Simulation summary

- hexagonal Laves phase Mg2Ca: DFT (r2SCAN) maximum phonon energy 35 meV
- ZnB2O4 (space group #15): DFT (r2SCAN) F_vib(50 K) 111 meV atom⁻¹, F_vib(100 K) 111 meV atom⁻¹, F_vib(200 K) 106 meV atom⁻¹, F_vib(298 K) 97 meV atom⁻¹, F_vib(600 K) 41 meV atom⁻¹, F_vib(1000 K) -81 meV atom⁻¹
- CrCu2S4 (space group #111), at 600 K: r2SCAN+rVV10 median free path ℓ of the phonons that carry heat 21 nm, κ-weighted median phonon speed 2.9 km s⁻¹, median relaxation time τ of the heat carriers 7.1 ps
- CaHPO4·2H2O (space group Cc), holes: r2SCAN with spin–orbit coupling (remark: The holes are so heavy that they may hop rather than move in bands, which the calculation assumes) absolute Seebeck coefficient S(T = 900 K) at doping level N = 1e+18 cm⁻³ 842 uV/K, absolute Seebeck coefficient S(T = 900 K) at doping level N = 1e+19 cm⁻³ 644 uV/K, absolute Seebeck coefficient S(T = 900 K) at doping level N = 1e+20 cm⁻³ 445 uV/K, absolute Seebeck coefficient S(T = 900 K) at doping level N = 1e+21 cm⁻³ 244 uV/K
- CaAuBi (space group F-43m), holes: r2SCAN with spin–orbit coupling (remark: The undoped crystal's own electrons and holes change the coefficient by 10 μV/K or more up to 10²⁰ per cm³ at 300 K, up to 10²⁰ at 600 K and up to 10²⁰ at 900 K, and the second set's often at heavier doping and lower temperature too. Those values, of which some even have their sign reversed, hang on the overlap, and on giving electrons and holes the same relaxation time. r2SCAN can close a real gap. HSE06 gives these bands no gap) absolute Seebeck coefficient S(T = 600 K) at doping level N = 1e+18 cm⁻³ -56 uV/K, absolute Seebeck coefficient S(T = 600 K) at doping level N = 1e+19 cm⁻³ -56 uV/K, absolute Seebeck coefficient S(T = 600 K) at doping level N = 1e+20 cm⁻³ -56 uV/K, absolute Seebeck coefficient S(T = 600 K) at doping level N = 1e+21 cm⁻³ 25 uV/K
- Tb5O4(SeO3)2Cl3 (space group C2/m): hybrid DFT (HSE06) optical dielectric constant 3.50, refr. index 1.87, Δn 0.117, normal-incidence reflectance below the band gap 0.092, electronic polarizability αe 35.4 Å³ per formula unit
- La2Ba2O5 (space group #62): DFT (r2SCAN) RMS atomic displacement (O, a axis, 298 K) 0.129 Å, rms displacement u_rms of O along [010] at T = 298 K 0.126 Å, 298 K rms displacement ⟨u_c²⟩^(1/2) of oxygen atoms 0.121 Å
- BaAu2GeTe4 (space group I222): r2SCAN with spin–orbit coupling (remark: The undoped crystal's own electrons and holes change the coefficient by 10 μV/K or more up to 10¹⁹ per cm³ at 300 K, up to 10²⁰ at 600 K and up to 10²⁰ at 900 K, and the second set's often at heavier doping and lower temperature too. Those values hang on the overlap, and on giving electrons and holes the same relaxation time. r2SCAN can close a real gap. HSE06 gives these bands a gap of 0.11 eV) S (undoped, 300 K) 5 uV/K, S (undoped, 600 K) 8 uV/K, S (undoped, 900 K) 6 uV/K